DFT results

When ordered AlP0.5Sb0.5 (space group P-4m2) (-1.2% uniaxial strain along [100]) is calculated with GW (G0W0@PBE), the calculated energy band gap is 1.17 eV.

We ran DFT (PBE) on InGaAl2O6 (space group R3) and found that its calculated energy band gap is 3.28 eV.